hafnium zirconium oxide HfZrO4 [Pc], copper replacing hafnium (Cu_Hf), polar orthorhombic phase, Hf and Zr in alternate (001) planes, charge 0, spin 3/2, about C1 symmetry, nucleus: Cu with 6 O at 1.96 to 2.17 Å, part of the defect and with the most spin / r²SCAN on HSE06 geometries (remark: a lower, rearranged state exists) / net spin on the atom (in its Voronoi cell) 0.971 electrons
exchange reaction WOF4(g) + Si2H6(g) → WH(O)F3(g) + SiH3SiH2F(g) / transition-state theory with Eckart tunneling on ωB97M-V//ωB97X-D3(BJ) (ωB97X-V for some structures) (remark: not checked against measurements) / log10 of the reaction probability per collision (100 °C, high-pressure limit) -15.7 / log10 of the reaction probability per collision (200 °C, high-pressure limit) -13.4 / log10 of the reaction probability per collision (300 °C, high-pressure limit) -11.9 / log10 of the reaction probability per collision (400 °C, high-pressure limit) -10.8
wet-etch step in which H3PO4 in water breaks the Si-N bond of the SiCN cluster model Si(NH2)3-N(CH3)2, explicit solvation by 3 further H2O, 1 mol dm⁻³ etchant, by an associative mechanism / r²SCAN-D4/SMD//B3LYP-D4 (remark: this method missed its lab check; probably overstates the barrier, as another protonated group would leave first; ωB97M-V's Si-N barriers are far below those from measured etch rates) / Gibbs energy barrier at 25 °C (largest rise from the reactants or any minimum reached first) 48.1 kJ/mol / log10 of the Eyring rate per bond in s⁻¹ (25 °C, 1 mol/L of etchant) 4.4
Mg-doped polar orthorhombic Hf0.5Zr0.5O2 (Pca2₁) with Mg on 6.25% of cation sites and charge-compensating vacancies on 3.12% of O sites, biaxially strained (+2%) (001) film, one Hf15Zr15Mg2O62 special quasi-random supercell, monodomain state, direction 1 the long axis and direction 3 the polar axis, with P measured from fluorite / r²SCAN+rVV10 (remark: not checked against measurements) / piezoelectric constant e33 -1.40 C/m² / piezoelectric constant e31 -1.97 C/m² / piezoelectric constant e32 -1.44 C/m² / piezoelectric constant e15 -0.26 C/m² / piezoelectric constant e24 0.54 C/m²
near-interface O vacancy in SiO2/Si(110), 0.2 Å deep in the a-SiO2 layer measured from interface 1, bonded to 2 Si / HSE06 (remark: one site in one model; one charge is only metastable; not converged with the cell's size; this method missed its lab check) / transition level above valence band of Si (+2/+1) -0.09 eV / transition level below conduction band of Si (+2/+1) 1.21 eV / transition level above valence band of amorphous SiO2 (+2/+1) 3.45 eV / transition level below conduction band of amorphous SiO2 (+2/+1) 4.03 eV / transition level above valence band of Si (+2/0) -0.85 eV / transition level below conduction band of Si (+2/0) 1.98 eV
ZrSiO4 [I41/amd], oxygen–silicon divacancy (V_O–V_Si), charge -2, atom: O with 2 Zr at 1.92 to 2.02 Å, 1.7 Å from the defect / r²SCAN ΔSCF (remark: such values missed their lab check) / core-level O 1s binding-energy shift (relative to the perfect crystal) -2.81 eV / initial-state part of the O 1s shift (relative to the perfect crystal) -2.16 eV / final-state (screening) part of the O 1s shift (relative to the perfect crystal) -0.65 eV
4H-SiC [P63mc], Mg on Si's site next to interstitial H, 4H polytype, charge 0, spin 1/2, on the quasi-cubic site of Si, about C1 symmetry, nucleus: C with 3 Si at 1.82 to 1.84 Å and 1 Mg at 2.06 Å, 3.5 Å from the atom with the most spin / HSE06 / principal ¹³C hyperfine value (smallest in size) -0.73 MHz / principal ¹³C hyperfine value (middle in size) -0.80 MHz / principal ¹³C hyperfine value (largest in size) 36.3 MHz / core-polarization part of the isotropic ¹³C hyperfine coupling -14.1 MHz
reaction Ru(C2H5)Cp(CO)2* → Ru(CH3CH)Cp(CO)2* + H* on Ru(10-15) / harmonic transition-state theory on optB88-vdW//rev-vdW-DF2 (remark: the same calculation in rev-vdW-DF2 missed its lab check on barriers) / log10 of the forward rate constant in s⁻¹ (200 °C) 6.0 / log10 of the forward rate constant in s⁻¹ (300 °C) 7.2 / log10 of the forward rate constant in s⁻¹ (400 °C) 8.1 / log10 of the backward rate constant in s⁻¹ (300 °C, per site at unit coverages) 0.5 / log10 of the reaction probability per collision from the gas (300 °C) 0.0
amorphous InGaZnO4, 12 non-hydroxyl O atoms (those within 4 Å of the defect) at interstitial H (charge +1; as a hydroxyl; nearest metals Ga at 2.5 Å, In at 2.7 Å, In at 2.8 Å, Ga at 3.1 Å and In at 3.1 Å) / r2SCAN (remark: not checked against measurements; a learned potential made the glass; without the cell's charged background, about 0.2 eV higher per unit of positive charge) / mean initial-state O 1s binding-energy shift (relative to the same atoms without the defect) 0.10 eV
pair of neutral Tc and Ru atoms in vacuum, lowest electronic state found, unrestricted calculation / scalar-relativistic MP2 (remark: less sure, as one determinant describes the pair poorly; unlike r2SCAN's) / net number of unpaired spins (2 Å apart) 1
gas-phase reaction Ta(vinyl)Cl4 → TaHCl4 + C2H2 / CCSD(T)//PBE0-D3(BJ) (remark: not checked against measurements) / reaction enthalpy at 298 K 167.8 kJ/mol
bilayer of α-In2Se3 (fourfold side up) on α-In2Se3 (fourfold side down) with its upper layer shifted 5/12 of the cell's long diagonal from AbBcA AcBbA stacking, under a vertical pressure of 1 GPa, sites lettered from the bottom, anions in capitals, AbBcA BaCcB is at 1/3 / r²SCAN+rVV10 (remark: not checked against measurements; a layer's own planes slip at some shifts, so it may keep its form only by symmetry) / energy (enthalpy) relative to AbBcA BaCcB stacking 15.53 meV per unit cell / interlayer spacing between the facing atomic planes 2.940 Å / electrostatic potential step (vacuum above minus below) 34.0 mV
Cu, H_i migration, path: the lowest for long-range travel / r2SCAN / migration barrier 0.36 eV
amorphous In-Ga oxide (In:Ga = 1:2), interstitial H (charge -1; with two electrons trapped on metals) / r2SCAN (remark: not checked against measurements; a learned potential made the glass; without the cell's charged background, about 0.2 eV higher per unit of positive charge; with the core hole its sign may differ; some sites may ionize in a larger cell; most sites include a lasting rearrangement of the glass; most sites are probably less stable than at charge +1) / initial-state O 1s binding-energy shift (averaged over the O other than a hydroxyl's within 4 Å of the defect, relative to the same atoms without it, mean over 8 sites) -0.08 eV / initial-state O 1s binding-energy shift (averaged over the O other than a hydroxyl's within 4 Å of the defect, relative to the same atoms without it, lowest of 8 sites) -0.24 eV / initial-state O 1s binding-energy shift (averaged over the O other than a hydroxyl's within 4 Å of the defect, relative to the same atoms without it, highest of 8 sites) 0.05 eV
wz-AlN:Mg,Ta with 16.7% Mg and 8.33% Ta as percentages of all cation sites, stress-free, Al36Mg8Ta4N48 SQS supercell, one configuration / HSE06 (remark: the same calculation in r2SCAN+rVV10 missed its lab check) / electromechanical coupling kt² 11.3 %
aqueous [Ga(CHN4)(H2O)5]²⁺, octahedral, singlet, ligand bound by 1 ring N; ligand, in any protonation state: tetrazolate / B3LYP-D4/C-PCM with 12 explicit outer waters / mean bond length from Ga to the ligand's ring N 2.033 Å / mean bond length from Ga to water 2.009 Å / number of hydrogen bonds donated to the outer waters 10 / number of hydrogen bonds accepted from the outer waters 2